r²SCAN gives AlInCaF6 (space group P312) a cell parameter a of 5.589 Å, a length of lattice vector c of 5.581 Å, a density of 3.254 g/cm3 and an avg. NN distance rNN of 1.973 Å.
HSE06 gives In4Ag4Se5S3 (space group P1) ((001) in-plane biaxial strain of -2%) a cell parameter a of 6.791 Å, a unit-cell edge length b of 7.134 Å, a length of lattice vector c of 8.739 Å, a density of 5.419 g/cm3, an avg. NN distance rNN of 2.527 Å and a minimum first-shell distance around S of 2.467 Å.
r²SCAN gives Fe8Al3 (space group R-3m) (spins ferromagnetic) a cell parameter a of 4.088 Å, a length of lattice vector c of 27.57 Å, a density of 6.586 g/cm3 and an avg. NN distance rNN of 2.457 Å.
r²SCAN+rVV10 gives Mo2WTaSe8 (space group P-6m2) ((0001) in-plane biaxial strain of +3%) a cell parameter a of 3.447 Å, a length of lattice vector c of 25.81 Å, a density of 7.430 g/cm3, an avg. NN distance rNN of 2.572 Å, a minimum first-shell distance around Mo of 2.562 Å and a longest center-to-vertex distance in the Mo coordination polyhedron of 2.564 Å.
r²SCAN gives Co2MoTi3Si3 (space group Amm2) ((001) in-plane biaxial strain of -1%) a cell parameter a of 3.412 Å, a unit-cell edge length b of 10.66 Å, a length of lattice vector c of 6.587 Å, a density of 6.124 g/cm3, an avg. NN distance rNN of 2.399 Å and a minimum first-shell distance around Co of 2.262 Å.
r²SCAN gives Sn8Rh4LaCa3 (space group Cm) (external pressure of 1 GPa) a cell parameter a of 8.757 Å, a unit-cell edge length b of 14.89 Å, a length of lattice vector c of 5.899 Å, a density of 7.534 g/cm3, an avg. NN distance rNN of 2.800 Å and a minimum first-shell distance around La of 3.030 Å.
r²SCAN+rVV10 gives ordered Mo0.75W0.25Te2 (space group Imm2) ((010) in-plane biaxial strain of +1.5%) a cell parameter a of 3.600 Å, a unit-cell edge length b of 28.19 Å, a length of lattice vector c of 6.235 Å, a density of 7.833 g/cm3, an avg. NN distance rNN of 2.734 Å and a minimum first-shell distance around Te of 2.732 Å.
r²SCAN predicts that SnNbTiHf (space group P4mm) ((001) in-plane biaxial strain of -0.8%) has a cell parameter a of 3.487 Å, a length of lattice vector c of 6.366 Å, a density of 9.398 g/cm3, an avg. NN distance rNN of 2.890 Å, a minimum first-shell distance around Sn of 2.934 Å and a longest center-to-vertex distance in the Sn coordination polyhedron of 3.487 Å.